Computed values

We ran r2SCAN+rVV10 on K5InBr6 in No. 12 and found that its energy offset between the first and second valence bands is 1.42 eV.